DFT results

Calculations on a (0 1 0)-oriented surface of yttrium gallium aluminum nitride (Y2GaAlN4) (Cm, No. 8) (8.7 Å film) with HSE06@PBE yield a calculated electronic band gap of 2.43 eV.

Calculations on the (010) surface of IrGe (Pnma) (5.3 Å film) with DFT (PBEsol) yield a calculated electronic band gap of 0.00 eV. Experimentally, bulk IrGe (B13, MnP type, Pnma) has a band gap of 0 eV (a metal, no gap).

Calculations on NaAg2SbS4 (I-42m, No. 121) with DFT-LDA yield a calculated electronic band gap of 0.51 eV.

With vdW-DF2, we obtain for the ilmenite CdSnO3 (0001) surface (R-3, No. 148) (20.0 Å film) a calculated electronic band gap of 1.34 eV. In the lab, bulk CdSnO3 (ilmenite, R-3) shows a band gap of 3.07 eV.

Calculations on a (110) slab of indium arsenide (InAs) (about 9 Å thick, with N for the outermost As) with HSE06@PBE (remark: doubtful: the gap is so narrow that the bands may be crossed or inverted) yield a calculated electronic band gap of 0.10 eV.

Calculations on the Cd3SSeTe (1 0 0) surface (Imm2, No. 44) (8.9 Å film) with PBE0@PBE yield a calculated electronic band gap of 2.55 eV.

Calculations on tantalum vanadium nitride (TaVN2) (P-6, No. 174) with DFT (PBE) yield a calculated electronic band gap of 0.00 eV.

Calculations on β-Si3N4 (P63/m, No. 176) with HSE06@PBE yield a calculated electronic band gap of 5.75 eV. In the lab, Si3N4 (amorphous) shows a band gap of 5.0 eV (298 K).

With r²SCANh, we obtain for magnesium zinc oxide (Mg3ZnO4) (P4/mmm, No. 123) a calculated electronic band gap of 4.32 eV.

Calculations on an atomically thin sheet of In2SeS (Cm, No. 8) (2 layers) with HSE06@PBE yield a calculated electronic band gap of 1.90 eV.

With r²SCAN+D3(BJ)-ATM, we obtain for HfSiO4 (I41/amd) a calculated electronic band gap of 6.02 eV. As measured, HfSiO4 (amorphous) has a band gap of 6.0 eV.

Calculations on the (11-20) surface of RbPb2AsBr2 (P-6m2) (8.6 Å film) with optB88-vdW yield a calculated electronic band gap of 0.81 eV.

Calculations on In3AlPSb3 (Amm2) with r2SCAN meta-GGA (remark: doubtful: the gap is so narrow that the bands may be crossed or inverted) yield a calculated electronic band gap of 0.13 eV.

With HSE06@PBE, we obtain for a (11-20)-oriented surface of magnesium zinc selenide (MgZnSe2) (R3m, No. 160) (4.1 Å film) a calculated electronic band gap of 3.65 eV.

With DFT (PBE), we obtain for a (1 1 0)-oriented surface of magnesium zinc oxide (Mg4ZnO5) (I4/m, No. 87) (9.4 Å film) a calculated electronic band gap of 2.36 eV.

Calculations on an atomically thin sheet of BP (P63/mmc, No. 194) (2 layers) with DFT-LDA yield a calculated electronic band gap of 0.27 eV. As measured, bulk BP (adamantine, F-43m) has a band gap of 2.0 eV (300 K).

With DFT (PBEsol), we obtain for an atomically thin sheet of In4Ga2SeS5 a calculated electronic band gap of 1.62 eV.

With HSE06+D3(BJ), we obtain for GeSiN2O (Cm, No. 8) a calculated electronic band gap of 5.01 eV.

Calculations on the (100) surface of tetragonal LaOCl (P4/nmm) (12.4 Å film) with HSE06+D3(BJ)-ATM yield a calculated electronic band gap of 5.45 eV.

Calculations on the (11-20) surface of InScZnO4 (R3m) (5.1 Å film) with DFT (PBEsol) yield a calculated electronic band gap of 1.71 eV.

Calculations on SrCa3Si8 (C222) with DFT (PBE) yield a calculated electronic band gap of 0.00 eV.

Calculations on the (100) surface of Ta2O5 (Cmmm) (3.9 Å film) with DFT (PBEsol) yield a calculated electronic band gap of 2.90 eV. As measured, Ta2O5 (phase not stated) has a band gap of 4.0 eV (n-type).

With DFT (PBEsol), we obtain for intermetallic GdTl3 (Pm-3m, No. 221) a calculated electronic band gap of 0.00 eV.

Calculations on a (11-20)-oriented surface of lanthanum yttrium oxide (LaYO3) (P3m1, No. 156) (7.6 Å film) with HSE06@PBE yield a calculated electronic band gap of 4.27 eV.